{"formula": "Cu3Y2LaO6", "sg": "C2/m", "xc": "M06-SX", "theoretical energy band gap [eV]": 4.24}
{"formula": "Ga2Ti6C", "sg": "P-62m", "xc": "DFT-PBEsol", "elastic modulus C33 [GPa]": 252.0, "elastic modulus C44 [GPa]": 118.1, "ν (Hill average)": 0.230, "aggregate compressional wave velocity VP [km s⁻¹]": 7.100, "polycrystalline transverse sound velocity [km s⁻¹]": 4.204, "Debye temperature from elastic constants [K]": 569.5}
{"formula": "delafossite CuAlO2", "sg": "R-3m", "case": "-3% biaxial strain in the (11-20) plane, other dimensions held", "xc": "DFT-r2SCAN", "theoretical energy band gap [eV]": 2.63}
{"formula": "Zr3Sn", "sg": "P63/mmc", "xc": "PBEsol+SOC", "near-Fermi-level density of states (DOS, window half-width ≈ 0.2 eV) [states/eV per atom]": 0.858}
{"formula": "Cs2TiF6", "sg": "P-3m1", "case": "on the lattice of Cs2HfF6", "xc": "DFT-r2SCAN", "remark": "doubtful: two programs disagree under PBEsol", "birefringence n∥ − n⊥ relative to the optic axis": -0.030}
{"formula": "Zn2CdMgS4", "sg": "Amm2", "xc": "DD-r²SCANH", "theoretical energy band gap [eV]": 3.70}
{"formula": "Sn2GePb5", "sg": "Cmm2", "case": "+3% biaxial strain in the (001) plane, other dimensions held", "xc": "HSE03", "theoretical energy band gap [eV]": 0.00}
{"formula": "Pd2SrSiAs", "sg": "I4mm", "xc": "rev-vdW-DF2", "volume per atom [Å^3/atom]": 19.3}